Within hybrid DFT (HSE06), a (101) thin film of Ta₃WMn₂ (~12 Å slab cut parallel to the {310} planes of the cubic parent structure) is found to have a calculated band gap of 0.00 eV.
Within SevenNet-0 (machine-learned potential), a V_In× center in ZnInF₅ [C2/c, no. 15] (28 atoms per supercell, pure elements as reference) is found to have a formation enthalpy of 11.50 eV.
Within MS2, an O_N center (next to 5 Sc and 1 Y) in Y₂Sc₃In₂N₇ [I4mm, no. 107] (7.14% O doping) is found to have a calculated HOMO-LUMO gap of 0.000 eV.
A Sr_Ba center in double perovskite Ba₂InTaO₆ (substituted fraction x = 1/8) was studied in DFT (r2SCAN) (remark: doubtful: it includes the strain energy of another functional's geometry), where its substitution energy equals 0.24 eV.
Within r2SCAN0, a P_N center in CuH₆N₂Br [C2/c, no. 15] (substituted fraction x = 1/12) is found to have a calculated max. energy gap near EF of 4.508 eV and a calculated HOMO-LUMO gap of 4.508 eV.
Nb2V3W3 [Cmmm] was studied in HISS, where its B0 equals 235 GPa.
Within hybrid DFT (HSE06), Y₂Ge₅ [Pmmn, no. 59] (remark: doubtful: it includes the strain energy of another functional's geometry) is found to have a formation energy per atom of -0.56 eV per atom.
The (100) surface of Zr₄NiGe [I422, no. 97] (film 13.0 angstroms in thickness) was studied in DFT (PBEsol), where its workfunction equals 3.14 eV.
Cs₄LiAg₃Ti₂Te₈ [C2, no. 5] was studied in DFT (PBEsol), where its calculated band gap equals 1.08 eV.
Within TM, a Nᵢ× center in Nb₃WAl₂C₂ [P3m1, no. 156] (32 atoms per supercell, pure elements as reference) (remark: doubtful: it includes the strain energy of another functional's geometry) is found to have a formation enthalpy of -1.26 eV.
Sr4Ca4Mg3Ag [P1] was studied in PET-OMat-S (machine-learned potential), where its formation energy per atom equals -0.06 eV per atom.
Mo₂C [P3̄1m, no. 162] was studied in DFT (PBEsol), where its DOS within ~0.4 eV of EF equals 0.638 states/eV per atom.